First-principles data

With rev-vdW-DF2, we obtain for the nitrogen atom adsorbed on the (100) surface of iridium (1.7 N atoms/nm², most stable site) (remark: the real surface reconstructs, unlike this one) a smallest of the three nitrogen vibration frequencies in the rigid-lattice approximation of 253 cm^-1, a middle of the three vibrational frequencies of N (host atoms fixed) of 260 cm^-1 and a N vibrational frequency (highest of three modes, frozen lattice) of 401 cm^-1.
Calculations on atomic nitrogen incorporated interstitially just below the (110)-oriented Mo surface (the most weakly bound atom of an adsorbed layer of 5.3 N atoms/nm² (3 per cell), with the others left on the surface, most stable site up to 2.15 Å deep) with rev-vdW-DF2 yield a smallest of the three nitrogen vibration frequencies in the rigid-lattice approximation of 425 cm^-1, a middle of the three vibrational frequencies of N (host atoms fixed) of 544 cm^-1 and a N vibrational frequency (highest of three modes, frozen lattice) of 693 cm^-1.
Calculations on an excess nitrogen atom in a-Ti37Al27C36 (in one cell, at the most stable site, with nearby atoms Al 1.92, Al 1.93, Ti 2.13, Ti 2.15, Ti 2.20 Å away) with r2SCAN (remark: a learned potential made the glass) yield a lowest of the three local vibrational mode (LVM) frequencies of N in the frozen host of 350 cm^-1, a N vibrational frequency (host atoms fixed, middle of three modes) of 530 cm^-1 and a N vibrational frequency (frozen host, highest of three modes) of 550 cm^-1.
Calculations on an excess nitrogen atom in a-Ta2N (in one cell, at the most stable site, with nearby atoms Ta 2.14, Ta 2.14, Ta 2.15, Ta 2.19, Ta 2.20, Ta 2.48 Å away) with r2SCAN (remark: a learned potential made the glass) yield a lowest of the three local vibrational mode (LVM) frequencies of N in the frozen host of 477 cm^-1, a N vibrational frequency (host atoms fixed, middle of three modes) of 575 cm^-1 and a N vibrational frequency (frozen host, highest of three modes) of 584 cm^-1.
With rev-vdW-DF2, we obtain for the transition state for diffusion of N into the Si-terminated tetragonal WSi2(112) surface (1.2 N atoms/nm², between its most stable site up to 2.15 Å deep and that 2.15 to 4.3 Å deep) a lower of the two N vibrational frequencies perpendicular to the path (host atoms fixed) of 597 cm^-1 and a higher of the two N vibrational frequencies perpendicular to the path (host atoms fixed) of 671 cm^-1.
Calculations on an excess nitrogen atom in a-Ta36Si14N50 (in one cell, at the most stable site, with nearby atoms Si 1.76, Ta 2.03, Ta 2.10, Ta 2.25 Å away) with r2SCAN (remark: a learned potential made the glass) yield a lowest of the three local vibrational mode (LVM) frequencies of N in the frozen host of 402 cm^-1, a N vibrational frequency (host atoms fixed, middle of three modes) of 577 cm^-1 and a N vibrational frequency (frozen host, highest of three modes) of 736 cm^-1.
With rev-vdW-DF2, we obtain for N absorbed interstitially just beneath the NiSi(111) surface with Ni/Si termination (axes b < a < c, the most weakly bound atom of an adsorbed layer of 10.4 N atoms/nm² (8 per cell), with the others left on the surface, most stable site 2.15 to 4.3 Å deep) a smallest of the three nitrogen vibration frequencies in the rigid-lattice approximation of 354 cm^-1, a middle of the three vibrational frequencies of N (host atoms fixed) of 509 cm^-1 and a N vibrational frequency (highest of three modes, frozen lattice) of 744 cm^-1.
With rev-vdW-DF2, we obtain for N absorbed interstitially just beneath the IrAl(110) surface with Al/Ir termination (2.0 N atoms/nm², most stable site up to 2.15 Å deep) a smallest of the three nitrogen vibration frequencies in the rigid-lattice approximation of 383 cm^-1, a middle of the three vibrational frequencies of N (host atoms fixed) of 452 cm^-1 and a N vibrational frequency (highest of three modes, frozen lattice) of 614 cm^-1.
Calculations on the nitrogen atom adsorbed on the (100) surface of copper (1.7 N atoms/nm², most stable site) with rev-vdW-DF2 yield a smallest of the three nitrogen vibration frequencies in the rigid-lattice approximation of 245 cm^-1, a middle of the three vibrational frequencies of N (host atoms fixed) of 521 cm^-1 and a N vibrational frequency (highest of three modes, frozen lattice) of 523 cm^-1.
Calculations on N_ad on Al3Sc(111) (mixed Al/Sc termination) (the most weakly bound atom of an adsorbed layer of 4.6 N atoms/nm² (4 per cell), with the others left on the surface, most stable site) with rev-vdW-DF2 yield a smallest of the three nitrogen vibration frequencies in the rigid-lattice approximation of 238 cm^-1, a middle of the three vibrational frequencies of N (host atoms fixed) of 526 cm^-1 and a N vibrational frequency (highest of three modes, frozen lattice) of 690 cm^-1.
With rev-vdW-DF2, we obtain for subsurface interstitial N under the Si-terminated MnP-type RhSi(011) surface (axes b < a < c, 1.3 N atoms/nm², most stable site 2.15 to 4.3 Å deep) (remark: a whole plane shifted sideways, so it may depend on the slab's size) a smallest of the three nitrogen vibration frequencies in the rigid-lattice approximation of 468 cm^-1, a middle of the three vibrational frequencies of N (host atoms fixed) of 594 cm^-1 and a N vibrational frequency (highest of three modes, frozen lattice) of 736 cm^-1.
Calculations on atomic nitrogen incorporated interstitially just below the (0001)-oriented Ru surface (the most weakly bound atom of an adsorbed layer of 10.5 N atoms/nm² (6 per cell), with the others left on the surface, most stable site 2.15 to 4.3 Å deep) with rev-vdW-DF2 yield a smallest of the three nitrogen vibration frequencies in the rigid-lattice approximation of 449 cm^-1, a middle of the three vibrational frequencies of N (host atoms fixed) of 501 cm^-1 and a N vibrational frequency (highest of three modes, frozen lattice) of 511 cm^-1.